Computed values

Q: What does r²SCAN-D4//ωB97X-D3(BJ) give for the gas-phase dissociative electron attachment e⁻ + GeCl → Ge⁻ + Cl (remark: not checked against measurements)?
A: The thermochemical threshold at 0 K is 2.73 eV.

Task: estimate the CCSD(T)//ωB97X-D3(BJ) result for the gas-phase dissociative electron attachment e⁻ + SeEt2 → SeEt + C2H5⁻ (remark: not checked against measurements).
Answer: thermochemical threshold at 0 K 2.84 eV

Task: estimate the CCSD(T)//ωB97X-D3(BJ) result for the electron-induced dipolar dissociation of gaseous GaCl2(NH2) into GaCl2⁺ and NH2⁻ (remark: not checked against measurements).
Answer: thermochemical threshold at 0 K 11.18 eV

Task: estimate the B2GP-PLYP-D3(BJ)//ωB97X-D3(BJ) result for the gas-phase dissociative electron attachment e⁻ + AlMe2F → AlMe2 + F⁻ (remark: not checked against measurements).
Answer: thermochemical threshold at 0 K 3.53 eV

Task: estimate the CCSD(T)//ωB97X-D3(BJ) result for the gas-phase electron-impact dissociative ionization e + SnH2I → SnHI⁺ + H + 2e (remark: not checked against measurements).
Answer: thermochemical threshold at 0 K 10.31 eV

Task: estimate the ωB97M-V//ωB97X-D3(BJ) result for the gas-phase dissociative ionization e⁻ + YMe3 → YMe2 + CH3⁺ + 2 e⁻ (remark: not checked against measurements).
Answer: thermochemical threshold at 0 K 12.62 eV

Task: estimate the PBE0-D3(BJ)//ωB97X-D3(BJ) result for the gas-phase dissociative ionization e⁻ + Ru(CO)3(NCMe) → Ru(CO)3 + MeCN⁺ + 2 e⁻ (NCMe: acetonitrile) (remark: not checked against measurements).
Answer: thermochemical threshold at 0 K 13.25 eV

Task: estimate the PBE0-D3(BJ)//ωB97X-D3(BJ) result for gas-phase dissociative attachment (e + Pt(CO)2(PF3) → PF3 + Pt(CO)2⁻) (remark: not checked against measurements).
Answer: thermochemical threshold at 0 K 0.07 eV

Q: What does CCSD(T)//ωB97X-D3(BJ) give for the gas-phase electron-impact dissociative ionization ZrH2F2 + e⁻ → F⁺ + ZrH2F + 2e⁻ (remark: not checked against measurements)?
A: The thermochemical threshold at 0 K is 24.29 eV.

Task: estimate the r²SCAN-D4//ωB97X-D3(BJ) result for dissociative ionization of gaseous SnH2(NH2) by electron impact to give SnH2 + NH2⁺ + 2 e⁻ (remark: not checked against measurements).
Answer: thermochemical threshold at 0 K 13.23 eV

Task: estimate the B2GP-PLYP-D3(BJ)//ωB97X-D3(BJ) result for the gas-phase dissociative ionization e⁻ + MgH(OEt) → Mg(OEt)⁺ + H + 2 e⁻ (remark: not checked against measurements).
Answer: thermochemical threshold at 0 K 10.17 eV

Q: What does PBE0-D3(BJ)//ωB97X-D3(BJ) give for the gas-phase ion-pair formation e⁻ + Ti(C5Me5) → Ti⁺ + C5Me5⁻ + e⁻ (remark: not checked against measurements; a ground state's spin is unsure)?
A: The thermochemical threshold at 0 K is 8.78 eV.